Computed values

| Formula | Space group | Theory | Result |
|---|---|---|---|
| C10H12S4 | No. 2 | r2SCAN + SOC | valence spin splitting 0.00 meV; valence spin splitting coefficient α 0.00 eV Å; conduction spin splitting 0.00 meV; conduction spin splitting coefficient α 0.00 eV Å |
| germanium diselenide | No. 72 | r2SCAN + SOC | valence spin splitting 0.00 meV; valence spin splitting coefficient α 0.00 eV Å; conduction spin splitting 0.00 meV; conduction spin splitting coefficient α 0.00 eV Å |
| AgCl6Fr2Ga | No. 225 | r2SCAN + SOC | valence spin splitting 0.00 meV; valence spin splitting coefficient α 0.00 eV Å; conduction spin splitting 0.00 meV; conduction spin splitting coefficient α 0.00 eV Å |
| CuSe2Y | No. 62 | r2SCAN + SOC | valence spin splitting 0.00 meV; valence spin splitting coefficient α 0.00 eV Å; conduction spin splitting 0.00 meV; conduction spin splitting coefficient α 0.00 eV Å |
| CoC6N6H3 | P-31m | r2SCAN + SOC | valence spin splitting 0.00 meV; valence spin splitting coefficient α 0.00 eV Å; conduction spin splitting 0.00 meV; conduction spin splitting coefficient α 0.00 eV Å |
| Cl8Li5Na3 | No. 166 | r2SCAN + SOC | valence spin splitting 0.00 meV; valence spin splitting coefficient α 0.00 eV Å; conduction spin splitting 0.00 meV; conduction spin splitting coefficient α 0.00 eV Å |
| Ga2Se2Te | No. 9 | r2SCAN + SOC | valence spin splitting 38 meV; conduction spin splitting 13 meV; conduction spin splitting coefficient α 0.69 eV Å |
| AsMgO6Sb | No. 163 | r2SCAN + SOC | valence spin splitting 0.00 meV; valence spin splitting coefficient α 0.00 eV Å; conduction spin splitting 0.00 meV; conduction spin splitting coefficient α 0.00 eV Å |
| NbO4PbRb | No. 11 | r2SCAN + SOC | valence spin splitting 0.00 meV; valence spin splitting coefficient α 0.00 eV Å; conduction spin splitting 0.00 meV; conduction spin splitting coefficient α 0.00 eV Å |
| C12H12ClFN2O3 | No. 2 | r2SCAN + SOC | valence spin splitting 0.00 meV; valence spin splitting coefficient α 0.00 eV Å; conduction spin splitting 0.00 meV; conduction spin splitting coefficient α 0.00 eV Å |
| Ba2N2O12Si6Sr | No. 147 | r2SCAN + SOC | valence spin splitting 0.00 meV; valence spin splitting coefficient α 0.00 eV Å; conduction spin splitting 0.00 meV; conduction spin splitting coefficient α 0.00 eV Å |
| AuLiP2 | No. 9 | r2SCAN + SOC | valence spin splitting 0.00 meV; valence spin splitting coefficient α 0.08 eV Å; conduction spin splitting 2 meV |
| Cl5RbTl2Zn | No. 140 | r2SCAN + SOC | valence spin splitting 0.00 meV; valence spin splitting coefficient α 0.00 eV Å; conduction spin splitting 0.00 meV; conduction spin splitting coefficient α 0.00 eV Å |
| AcB2O6Sc | No. 148 | r2SCAN + SOC | valence spin splitting 0.00 meV; valence spin splitting coefficient α 0.00 eV Å; conduction spin splitting 0.00 meV; conduction spin splitting coefficient α 0.00 eV Å |
| CdCl8Li3Na3 | No. 166 | r2SCAN + SOC | valence spin splitting 0.00 meV; valence spin splitting coefficient α 0.00 eV Å; conduction spin splitting 0.00 meV; conduction spin splitting coefficient α 0.00 eV Å |
| Ba2O6SrU | No. 14 | r2SCAN + SOC | valence spin splitting 0.00 meV; valence spin splitting coefficient α 0.00 eV Å; conduction spin splitting 0.00 meV; conduction spin splitting coefficient α 0.00 eV Å |